DFT-PBE predicts that Ti$_2$SiGe in No. 47 ((001) biaxial strain, ε = +2%) has a density of states within about 0.2 eV of the Fermi level of 0.594 states/eV per atom and a mean in-plane stress, positive in tension of 3.682 GPa.

DFT-r2SCAN predicts that HfWO$_5$ in No. 5 ((100) biaxial strain, ε = +1.2%) has a lattice constant a of 12.81 Å, a lattice constant b of 4.942 Å, a lattice constant c of 5.640 Å, a density of 8.451 g/cm³, a mean distance to the nearest neighbour of 1.898 Å and a shortest distance from W to its first shell of neighbours of 1.779 Å.

DFT-PBE predicts that a sheet of SnPtS2Se2 (+1.6% biaxial strain in its plane) (remark: doubtful: the result may have an error that comes from the set-up or the analysis) has an electron effective mass of 0.52 electron masses.

DFT-PBE predicts that Sb3AlAs4 in Pmm2 has a density of 5.698 g/cm³, a mean distance to the nearest neighbour of 2.650 Å, a lattice constant a of 4.057 Å, a lattice constant b of 11.29 Å, a lattice constant c of 4.403 Å and a mean distance from the Sb site to its 4 nearest neighbours of 2.828 Å.

DFT-PBE gives PbGeSeS$_3$ in No. 1 (at the lattice parameters of SnGeSeS$_3$) (remark: doubtful) an electron effective mass of 0.29 electron masses.

DFT (LDA) predicts that TiMo7 in C2/m has a volume of 15 Å³ per atom.

DFT-PBE predicts that Ti$_2$ZnSn in No. 47 (at p = 6 GPa) has a volume of 17 Å³ per atom.

PBE+D3(BJ) gives SnHfS$_4$ in No. 156 an electron effective mass of 0.57 electron masses.

HSE06@PBE predicts that BaCdAs$_2$O$_7$ in No. 2 ((001) biaxial strain, ε = +1.5%) has a computed band gap of 4.3 eV.

DFT-PBE predicts that TmMn$_2$Al$_{10}$ in No. 63 has a formation energy of -0.3 eV per atom.

r2SCAN+rVV10 gives Pb$_2$SSe in No. 129 a volume of 28 Å³ per atom.

PET-OMat-S (machine-learned potential) gives Ti$_2$PtNiSi$_4$ in No. 6 ((001) biaxial strain, ε = -0.5%) an energy relative to the unstrained cell of 0.486 meV/atom and a mean in-plane stress, positive in tension of -1.012 GPa.

DFT-PBE predicts that FeCoNi in No. 156 (ε = +3% along [0001], all other strain components zero) has a computed band gap of 0.0 eV.

MACE-MPA-0 (machine-learned potential) predicts that Hf$_3$NbO$_8$ in No. 25 has a lowest optical phonon at the zone centre (negative if imaginary) of 58.22 cm⁻¹.

PET-OMat-S+D3(BJ) (machine-learned potential) predicts that MgZnO2 in P4/mmm (-1.5% biaxial strain in the (001) plane) has a lowest optical phonon at the zone centre (negative if imaginary) of 190.8 cm⁻¹.

DFT-PBE predicts that Zr$_3$Ti$_3$In$_2$C$_2$ in No. 47 has a density of states within about 0.2 eV of the Fermi level of 0.750 states/eV per atom and an energy relative to the P-4m2 order of -27.08 meV/atom.